GaB₄As₃PSb in P1, #1 was studied in hybrid DFT (HSE06), where its atomic volume equals 15.5 A^3/atom.